Calculated properties

rhombohedral Ta8Ge5 (space group #166), tin replacing germanium (12-fold site), substitution level 1/10; r²SCAN+SOC (remark: doubtful: it includes the strain energy of another functional's geometry); substitution energy E_sub 1.26 eV
AgInBi (space group Immm); PET-OMAD-S (machine-learned potential) (remark: without LO-TO splitting); highest optical phonon frequency at Γ 183 cm^-1
monoclinic Pb2RuBiO6 (space group #14), (001) surface plane, thickness t = 4.2 Å; r²SCAN+rVV10 (remark: not the ground state); ionization potential (IP) 4.52 eV
tetragonal ScSi2NbO8 (space group #82); rev-vdW-DF2; calculated maximum bandgap in the neighbourhood of the Fermi energy 2.854 eV; calculated highest occupied to lowest unoccupied eigenvalue gap 2.854 eV
Zr6AlGaN2 (space group Amm2); DFT (PBEsol); electronic DOS in a window of about ±0.4 eV centered on the Fermi energy 0.609 states/eV per atom; energy relative to the composition-weighted average of Zr3AlN and Zr3GaN in their Cmcm forms 0.360 meV/atom
Ga2AsBi (space group I-42d), (110) surface, 19.1 Å film; HSE06 hybrid DFT; calculated band gap 0.66 eV
cubic manganese aluminum (space group #221), rhenium replacing manganese, substitution level 1/16; HSE06 hybrid DFT; electronic DOS in a window of about ±0.4 eV centered on the Fermi energy 0.320 states/eV per atom; spin polarisation near the Fermi level -34.76 %; total spin moment per cell 53.88 μB; maximum atom-resolved spin moment 3.929 μB
orthorhombic CaMgIn (space group #62), neutral magnesium vacancy, periodic cell with 24 atoms; DFT (PBEsol); electronic DOS in a window of about ±0.4 eV centered on the Fermi energy 0.644 states/eV per atom
Sr3Pd4Sb4 (space group Immm), neutral Sr vacancy (12-fold site), 33-atom cell, from the pure elements; PET-MAD-S 1.6 (machine-learned potential); defect formation enthalpy ΔHf 3.74 eV
tetragonal Sc2HfIn3 (space group #123), neutral scandium vacancy, 24-atom simulation cell, with respect to the elemental phases; HSE06 hybrid DFT (remark: doubtful: it includes the strain energy of another functional's geometry); defect formation enthalpy ΔHf 1.13 eV
monoclinic CrTe2I (space group #12), 2D slab, 2-layer; HISS; calculated band gap 1.27 eV
rhombohedral Ta2W5 (space group #166), (0001) surface plane, thickness t = 19.3 Å; r2SCAN meta-GGA; electronic DOS in a window of about ±0.2 eV centered on the Fermi energy 0.579 states/eV per atom
Ti5RhSb2 (space group I4/mcm), (101) surface, 4.6 Å film; HSE06 hybrid DFT; vacuum work function 4.26 eV
rhombohedral CaNi2RuO6 (space group #146), neutral interstitial helium atom, periodic cell with 40 atoms; TM (remark: doubtful); maximum atom-resolved spin moment 1.743 μB
trigonal Ir2Rh7 (space group #162); r²SCAN-L (remark: doubtful: it includes the strain energy of another functional's geometry); heat of formation -0.01 eV atom⁻¹
rhombohedral CaLa3Pt8 (space group #160), neutral lanthanum on the platinum site (site 4 of 4), 48-atom simulation cell, with respect to the elemental phases; r2SCAN meta-GGA (remark: doubtful); defect formation enthalpy ΔHf 2.78 eV